Computed values

compound  system  theory  remark  result
the reaction Al(CH3)3* → Al(CH3)2* + CH3* on Rh(111) precovered with 1.9 acac per nm²  1.57 nm² cell, acac: acetylacetonate  harmonic transition-state theory on rev-vdW-DF2  this method missed its lab check on clean surfaces' barriers; an adsorbed state may be short-lived; may be too fast, as any rise to the separated fragments isn't counted  log10(k_f/s⁻¹) at 200 °C 12.0; log10(k_f/s⁻¹) at 300 °C 12.2; log10(k_f/s⁻¹) at 400 °C 12.2
hydrogen transfer from cyclo[CH₂CH₂CH₂CHCH]* to the mixed Al–Cu-terminated η2-CuAl(001) surface (axes b < c < a), giving cyclo[CH₂CH₂CHCHCH]* + H*  -  harmonic transition-state theory on r²SCAN+rVV10//rev-vdW-DF2  the same calculation in rev-vdW-DF2 missed its lab check on barriers  log10(k_f/s⁻¹) at 200 °C 2.7; log10(k_f/s⁻¹) at 300 °C 4.5; log10(k_f/s⁻¹) at 400 °C 5.8; log10 of the backward rate constant in site⁻¹ s⁻¹ at 300 °C and unit coverages 7.1; log10 of the reactive sticking probability at 300 °C -2.3
*CH₃CC → *CH₂CC + *H on NiAl(100) (Al-terminated)  -  harmonic transition-state theory on RPBE//rev-vdW-DF2  -  log10(k_f/s⁻¹) at 200 °C -0.2; log10(k_f/s⁻¹) at 300 °C 2.0; log10(k_f/s⁻¹) at 400 °C 3.6; log10 of the backward rate constant in site⁻¹ s⁻¹ at 300 °C and unit coverages 0.5
reaction Si(CH3)2(OCH(CH2N(CH3)2)(CH3))* → dmap* + Si(CH3)2* on Ni(111)  dmap: 1-dimethylamino-2-propoxide  harmonic transition-state theory on r²SCAN+rVV10//rev-vdW-DF2  the same calculation in rev-vdW-DF2 missed its lab check on barriers  log10(k_f/s⁻¹) at 200 °C 4.8; log10(k_f/s⁻¹) at 300 °C 6.3; log10(k_f/s⁻¹) at 400 °C 7.3; log10 of the backward rate constant in site⁻¹ s⁻¹ at 300 °C and unit coverages 5.1
Al(N(CH₃)₂)3F* → Al(N(CH₃)₂)2F* + N(CH₃)₂* on the Al/Ru-terminated RuAl(110) surface  -  harmonic transition-state theory on RPBE//rev-vdW-DF2  -  log10(k_f/s⁻¹) at 200 °C 10.4; log10(k_f/s⁻¹) at 300 °C 10.8; log10(k_f/s⁻¹) at 400 °C 11.0; log10 of the backward rate constant in site⁻¹ s⁻¹ at 300 °C and unit coverages 3.5
AlFI* → AlI* + F* step on Al-terminated D0₂₃-ZrAl₃(110)  -  harmonic transition-state theory on r²SCAN+rVV10//rev-vdW-DF2  the same calculation in rev-vdW-DF2 missed its lab check on barriers  log10(k_f/s⁻¹) at 200 °C 7.1; log10(k_f/s⁻¹) at 300 °C 8.1; log10(k_f/s⁻¹) at 400 °C 8.9; log10 of the backward rate constant in site⁻¹ s⁻¹ at 300 °C and unit coverages 9.6
reaction Ir(C2H4)2(acac)* → Ir(CH3C(O)CC(CH3)O)(C2H4)2* + H* on Ir(111) precovered with 7.4 Si per nm²  1.61 nm² cell, acac: acetylacetonate  harmonic transition-state theory on rev-vdW-DF2  this method missed its lab check on clean surfaces' barriers; may be too fast, as any rise to the separated fragments isn't counted  log10(k_f/s⁻¹) at 200 °C -0.5; log10(k_f/s⁻¹) at 300 °C 1.8; log10(k_f/s⁻¹) at 400 °C 3.4; log10 of the reactive sticking probability at 300 °C 0.0
NH₃* → NH₂* + H* step on the (101̄5) facet of Ru precovered with 1.2 DMBD per nm²  1.69 nm² cell, dmbd: 2,3-dimethylbutadiene  harmonic transition-state theory on r²SCAN+rVV10//rev-vdW-DF2  the same calculation in rev-vdW-DF2 missed its lab check on clean surfaces' barriers  log10(k_f/s⁻¹) at 200 °C 5.7; log10(k_f/s⁻¹) at 300 °C 6.8; log10(k_f/s⁻¹) at 400 °C 7.6; log10 of the backward rate constant in site⁻¹ s⁻¹ at 300 °C and unit coverages -0.5
reaction MoH2Cp2* → MoH2(Cp)* + (Cp)* on Mo(110)  -  harmonic transition-state theory on rev-vdW-DF2  this method missed its lab check on barriers; an adsorbate's ring lies on the surface, and has nearly left its metal; it probably has a faster way to split  log10(k_f/s⁻¹) at 200 °C 9.9; log10(k_f/s⁻¹) at 300 °C 10.6; log10(k_f/s⁻¹) at 400 °C 11.0
SiH₃N(CH₃)₂* → N(CH₃)₂* + SiH₃* step on Si-terminated C54 TiSi₂(111) at an F pre-coverage of 13.2 nm⁻²  surface cell area 1.36 nm²  harmonic transition-state theory on RPBE//rev-vdW-DF2  the surface itself rearranges; the layer rearranges into a lower form than its reference; it may split as it lands; the layer has a lower arrangement that the search missed; the barrier may be too high, as the path starts above the reactants' lowest state; counts from the reactant's rearranged layer; the top may be too high, as its layer is in a higher form than the reactant's; the search may have missed a lower arrangement of the layer; may include a further rebuilding of the surface; the layer is metastable; may be too fast, as any rise to the separated fragments isn't counted  log10(k_f/s⁻¹) at 200 °C -10.3; log10(k_f/s⁻¹) at 300 °C -6.3; log10(k_f/s⁻¹) at 400 °C -3.5
SiH₄(ads) → SiH₃(ads) + H(ads) on Si-terminated CoSi₂(111), iPr-amd-precovered at 1.3 nm⁻²  1.49 nm² cell, iPr-amd: N,N'-diisopropylacetamidinate  harmonic transition-state theory on RPBE//rev-vdW-DF2  the reactant is unbound in this method, so this means little  log10(k_f/s⁻¹) at 200 °C -1.9; log10(k_f/s⁻¹) at 300 °C 0.4; log10(k_f/s⁻¹) at 400 °C 2.1
the reaction SiCl4* → SiCl3* + Cl* on Ru/Si-terminated CsCl-type RuSi(110) precovered with 12.3 O per nm²  0.97 nm² cell  harmonic transition-state theory on optB88-vdW//rev-vdW-DF2  the same calculation in rev-vdW-DF2 missed its lab check on clean surfaces' barriers; the surface itself rearranges; the layer rearranges into a lower form than its reference; an adsorbed state may be short-lived; the layer has a lower arrangement that the search missed; counts from the reactant's rearranged layer; the search may have missed a lower arrangement of the layer; may include a further rebuilding of the surface; only an estimate, as no saddle converged; may be too fast, as any rise to the separated fragments isn't counted; DFT didn't follow the whole path  log10(k_f/s⁻¹) at 200 °C -9.7; log10(k_f/s⁻¹) at 300 °C -5.7; log10(k_f/s⁻¹) at 400 °C -3.0
reaction Cu(P(CH3)3)(acac)* → Cu(CH3C(O)CHC(CH2)O)(P(CH3)3)* + H* on Al-terminated θ-CuAl2(001) precovered with 15.9 Al per nm²  1.83 nm² cell, acac: acetylacetonate  harmonic transition-state theory on optB88-vdW//rev-vdW-DF2  the same calculation in rev-vdW-DF2 missed its lab check on clean surfaces' barriers; an adsorbed state may be short-lived; the surface itself rearranges; may be too fast, as any rise to the separated fragments isn't counted  log10(k_f/s⁻¹) at 200 °C 2.3; log10(k_f/s⁻¹) at 300 °C 4.2; log10(k_f/s⁻¹) at 400 °C 5.6
dissociation of adsorbed CH₂CHC into adsorbed CHCHC and H on the Si/Ti-terminated Ti₅Si₃(0001) surface  -  harmonic transition-state theory on optB88-vdW//rev-vdW-DF2  the same calculation in rev-vdW-DF2 missed its lab check on barriers; the program warned about an electronic state  log10(k_f/s⁻¹) at 200 °C 5.2; log10(k_f/s⁻¹) at 300 °C 6.6; log10(k_f/s⁻¹) at 400 °C 7.5; log10 of the backward rate constant in site⁻¹ s⁻¹ at 300 °C and unit coverages -5.2
the reaction CH2CH* → CH2C* + H* on Al-terminated Ni2Al3(10-11)  -  harmonic transition-state theory on RPBE//rev-vdW-DF2  -  log10(k_f/s⁻¹) at 200 °C 6.6; log10(k_f/s⁻¹) at 300 °C 7.8; log10(k_f/s⁻¹) at 400 °C 8.6; log10 of the backward rate constant in site⁻¹ s⁻¹ at 300 °C and unit coverages 3.9
reaction H₂* → 2 H* on Cl-precovered (8.1 nm⁻²), Si-terminated tetragonal MoSi₂(112)  surface cell area 1.24 nm²  harmonic transition-state theory on RPBE//rev-vdW-DF2  the surface itself rearranges; the layer rearranges into a lower form than its reference; the layer has a lower arrangement that the search missed; counts from the reactant's rearranged layer; may include a further rebuilding of the surface; DFT didn't follow the whole path  log10(k_f/s⁻¹) at 200 °C -2.1; log10(k_f/s⁻¹) at 300 °C 0.1; log10(k_f/s⁻¹) at 400 °C 1.6